{"formula": "SnF₄(001) slab", "case": "reaction Sn* + 4 F* + 4 Zn(C2H5)2(g) → Sn vacancy + Sn(C2H5)4(g) + 4 ZnF(C2H5)(g) at a top Sn atom (originally bonded to 6 F), 1.65 nm^2 surface supercell", "xc": "ωB97M-V//r2SCAN+rVV10", "remark": "r2SCAN+rVV10 missed its lab check on which materials etch", "overall reaction energy per atom removed [eV]": 2.35}
{"formula": "additional tin atom in the amorphous Ta₃N₅ matrix", "case": "charge state +2, E_F at midgap, averaged over the lowest-energy site of each cell", "xc": "r2SCAN+rVV10 on r2SCAN geometries", "remark": "not checked against measurements; a learned potential made the glass", "insertion energy relative to bulk Sn [eV]": -1.03, "incorporation energy relative to an isolated Sn atom [eV]": -4.42}
{"formula": "4H-SiC", "sg": "P63mc", "case": "Mg on Si's site next to O on C's site, 4H polytype, charge +1, spin 1/2, on the hexagonal site of C and the quasi-cubic site of Si, about C1 symmetry, nucleus: C with 4 Si at 1.88 to 1.90 Å, 2.89 Å from the atom with the most spin, the higher in isotropic coupling's size of 2 such", "xc": "r2SCAN on HSE06 geometries", "remark": "in a test radical the isotropic part was over 25% off the all-electron value", "A_iso(¹³C) [MHz]": 16.3, "dipolar ¹³C hyperfine coupling constant T (A∥ = a_iso + 2T) [MHz]": 6.75}
{"formula": "initially bare tetragonal SrTiO3(001), TiO2-ended, after adsorbing 0.8 HBr per nm²", "case": "reaction HBr(g) → HBr(surface, split or whole), 1.21 nm² cell", "xc": "HSE06//r2SCAN+rVV10", "remark": "not checked against measurements", "mean energy of reaction for building up this coverage from zero [eV]": -1.78}
{"formula": "bixbyite Dy₂O₃", "case": "Cl-for-O substitution, under the most favourable growth conditions for the dopant, Δμ_Cl = -3.86 eV and Δμ_O = -6.32 eV relative to the elemental phases", "xc": "r2SCAN with HSE06 band edges", "remark": "the guest's 4f shell is frozen; not checked against measurements", "defect formation energy E^f for a mid-gap Fermi level [eV]": -0.09}
{"formula": "HBr on the bare GaSb(110) surface", "case": "adsorbed as the whole molecule, 0.63 per square nanometre", "xc": "r2SCAN+rVV10", "remark": "at best metastable, as a reacted form is lower in r2SCAN+rVV10", "adsorbate net charge from Bader analysis [e]": 0.02, "vacuum level shift upon adsorption [eV]": -0.22}
{"formula": "bare amorphous InGaZnO4", "case": "recoil ejection of Ga from the surface, kick along the outward normal to the Ga atom, which has 4 Ga-O bonds to the surface and lies 1.28 Å below the highest atom, 1.16 nm² cell at 0 K", "xc": "r2SCAN+rVV10 on r2SCAN geometries", "remark": "not checked against measurements; a learned potential made the glass", "frozen-geometry removal energy E_rem of neutral Ga [eV]": 12.16}
{"formula": "Σ5 (310)[001] symmetric tilt grain boundary in CsCl-type NiAl", "case": "stretched perpendicular to the GB plane at 0 K, in-plane lattice parameters fixed, bicrystal of 112 sites, 5.7 Å minimum width, GBs 13 Å apart, energy cutoff of 450 eV, strain measured from the undoped bicrystal length, tension taken as positive", "xc": "r2SCAN", "normal stress at 15.75% elongation [GPa]": 21.2, "normal stress at 21% elongation [GPa]": 15.9}
{"formula": "the gas-phase ligand exchange HfHF3 + BH3 → HfH2F2 + BH2F", "xc": "collision-limit rate theory on r2SCAN-D4//ωB97X-D3(BJ)", "remark": "not checked against measurements; no saddle was found, and the real rate may be far lower; the pair may be trapped as a complex", "base-10 logarithm of an upper limit to the limiting high-pressure rate constant k_∞ in cm³ molecule⁻¹ s⁻¹ at 100 °C": -20.6, "base-10 logarithm of an upper limit to the limiting high-pressure rate constant k_∞ in cm³ molecule⁻¹ s⁻¹ at 200 °C": -18.0, "base-10 logarithm of an upper limit to the limiting high-pressure rate constant k_∞ in cm³ molecule⁻¹ s⁻¹ at 300 °C": -16.3, "base-10 logarithm of an upper limit to the limiting high-pressure rate constant k_∞ in cm³ molecule⁻¹ s⁻¹ at 400 °C": -15.1}
{"formula": "single Pd adatom at a close-packed step of Ta(110)", "xc": "PBEsol", "closest Ta contact distance at the base of the step [angstrom]": 2.53, "Bader charge at the step's foot [e]": -0.85, "Hirshfeld local magnetic moment magnitude at the bottom of the step [Bohr magnetons]": 0.00}
{"formula": "[Hg(C₂H₄NO₂)(OH)(H₂O)]⁰(aq)", "case": "distorted seesaw, singlet, ligand bound by 1 amine N and 1 carboxyl O; ligand, in any protonation state: glycinate", "xc": "B3LYP-D4/C-PCM with no outer waters", "Hg–N(amine) bond length [angstrom]": 2.129, "Hg–O_carboxyl bond distance [angstrom]": 2.595, "bond distance between mercury and the hydroxyl oxygen [angstrom]": 2.020, "mercury–water bond length [angstrom]": 2.759}
{"formula": "cyclo[CH₂CHCHCHCHCH] ligand loss from Ru(cyclo[CH₂CHCHCHCHCH])(CO)₃* to give Ru(CO)₃* and cyclo[CH₂CHCHCHCHCH]* on Al/Ru-terminated RuAl(110)", "xc": "harmonic transition-state theory on RPBE//rev-vdW-DF2", "remark": "an earlier saddle may be higher", "log10 of the reverse reaction rate per site in s⁻¹ at unit coverages and 300 °C": 5.7}
{"formula": "SiO₂(101) (α-cristobalite, 4.9 single silanols/nm²)", "case": "band of the Si-O stretch of OH bonded to Si (mixed with the bend of OH bonded to Si; motion of the slab's own bonds; the lower in wavenumber of 2 such; 2 modes per cell) at the reacting site after the step La-O-H* + HfCl4 → La-O-HfCl3* + HCl (earlier: LaCp3 binds at O-H and loses Cp as CpH, then H2O replaces the grafted group's Cp with OH, releasing CpH (twice)), supercell cross-section 1.6 nm²", "xc": "rev-vdW-DF2", "remark": "not checked against measurements; the product may have lower forms", "out-of-plane IR intensity per cell [km/mol]": 190}
{"formula": "(111) face of bare platinum", "case": "ordered monolayer of the phosphonic acid C6H6F9O3P (R-PO(OH)2 → RPO3H* + ½ H2, R = 1H,1H,2H,2H-perfluorohexyl), 3.75 molecules per square nanometre, with 1 in the computational cell", "xc": "r2SCAN+rVV10 on rev-vdW-DF2 geometries", "remark": "not checked against measurements", "ΔE_rxn per molecule (vs uncoated surface + gas, negative if favourable) [eV]": -1.54, "substrate work function before coating [eV]": 5.85}
{"formula": "initially bare GaN(10-10), after replacing 2.0 N per nm² by 3 F each", "case": "0.99 nm² cell", "xc": "r2SCAN+rVV10", "ΔE_vac vs. the unmodified surface (referenced to the potential deep in the slab) [eV]": 2.42}
{"formula": "monoclinic HfO₂", "sg": "P2₁/c", "case": "Si-for-Hf substitution adjacent to a vacant O site, 3-fold Hf-coordinated O site, mean distance 2.08 Å, total magnetic moment 1 μB for q = +1 and 0 μB for q = 0, metastable configuration for q = +1", "xc": "r2SCAN", "remark": "one charge is never the lowest (negative U); this method missed its lab check", "(+1/0) donor level above the valence band [eV]": 2.65, "(+1/0) donor level below the conduction band [eV]": 1.93}
{"formula": "aqueous Si-O scission with HF as the etching species (Si(GeH₃)₃-OH cluster for SiGe)", "case": "associative attack at 1 molar etchant, with 3 more water molecules included explicitly", "xc": "ωB97M-V/SMD//B3LYP-D4", "remark": "this method missed its lab check; in ωB97M-V/SMD it lies below a neighboring minimum, so is no barrier from that side", "free energy of activation from the separated reactants to the first transition state at 25 °C (Si–F bond formation with 2 hydrogen transfers) [kJ mol⁻¹]": 56.6}
{"formula": "cubic BN (F-43m) with Se at 1.56% of the N positions and a dopant density of 1.3 × 10²¹ /cm³", "case": "periodically repeated neutral dopants, lattice constants fixed at the undoped r2SCAN values, no SOC", "xc": "TASK on r2SCAN geometries", "remark": "not checked against measurements", "band velocity at the Fermi surface normalized to the undoped band's (corrected for the dopant array's band folding)": 0.99, "unfolded spectral weight at the Fermi level [%]": 91, "site-projected band weight on Se (Fermi surface) [%]": 4.0, "projection of the pristine host band onto the atom the dopant replaces, at the Fermi surface [%]": 0.6}
{"formula": "PtSi", "sg": "Pnma", "case": "(011) surface, MnP structure type, b < a < c setting, 15.4 Å thick slab, 1×1 relaxation cell, cut across an interplanar spacing of 1.03 Å, both faces Si-terminated, for the Si atom 1.84 Å beneath the outermost atom", "xc": "r2SCAN", "remark": "in r2SCAN the structure is unstable, or nearly so, even before it's strained", "z − z_bulk (z along the outward surface normal) [angstrom]": 0.13, "lateral atomic relaxation from the bulk-truncated position [angstrom]": 0.15, "QTAIM atomic charge [e]": 1.19, "minimum Si-Pt distance [angstrom]": 2.42}
{"formula": "amorphous In-Ga mixed oxide with a molar In-to-Ga ratio of 3:1", "case": "O atom (bonded to 2 In and 1 Ga at 1.81 to 2.13 Å), quenched sample no. 7, free of defects", "xc": "r2SCAN", "remark": "such values missed their lab check; a learned potential made the glass", "nuclear quadrupole coupling constant C_Q of ¹⁷O [MHz]": 4.96, "quadrupolar asymmetry": 0.20}
{"formula": "ZnO", "case": "Ag-for-Zn substitution adjacent to a vacant O site, ground-state structure at each charge state q", "xc": "HSEsol", "remark": "not checked against measurements", "relaxation volume of the defect with charge -1, electron chemical potential at the VBM [Å³]": -4.0, "relaxation volume in charge state -1 with the Fermi level at the conduction band minimum [Å³]": -6.3, "dE_f/dε_∥ ((001) biaxial strain, tension positive, charge state -1, E_F = E_VBM) [meV/%]": 63, "rate of change of the formation energy with uniaxial-stress tensile strain along [100], q = -1, Fermi energy at the valence band edge, lowest value over orientations [meV/%]": 17, "maximum strain derivative of the defect formation energy over orientations, uniaxial tension along [100], charge state -1, Fermi level at the VBM [meV/%]": 17}
{"formula": "AuAl₂", "sg": "Fm3̄m", "case": "Sn diffusing by the vacancy mechanism, substituting for Al, as a complex with a vacant Al site", "xc": "RPBE on r2SCAN geometries", "remark": "the same calculation in r2SCAN missed its lab check", "activation energy for diffusion with a frozen-in vacancy concentration [eV]": 0.53}
{"formula": "gaseous InH(NH3)", "case": "name: amminehydridoindium", "xc": "binary-encounter-Bethe (BEB) theory on G0W0 levels//ωB97X-D3(BJ)", "remark": "not checked against measurements", "total EI cross section (8 eV) [Å²]": 0.392, "total EI cross section (10 eV) [Å²]": 1.25, "total EI cross section (12 eV) [Å²]": 2.12, "total EI cross section (15 eV) [Å²]": 3.36, "total EI cross section (20 eV) [Å²]": 5.02, "total EI cross section (30 eV) [Å²]": 7.25}
{"formula": "the reaction Mo(CH2CHCH2)4* → Mo(CH2CHCH2)3* + CH2CHCH2* on Mo(110) precovered with 9.1 NH per nm²", "case": "1.75 nm² cell", "xc": "harmonic transition-state theory on optB88-vdW//rev-vdW-DF2", "remark": "the same calculation in rev-vdW-DF2 missed its lab check on clean surfaces' barriers; the layer has a lower arrangement that the search missed; any barrier to entering the layer is left out; may be too fast, as any rise to the separated fragments isn't counted", "log10(s_r) at 300 °C, with s_r the reactive sticking coefficient without blocking by the layer": 0.0}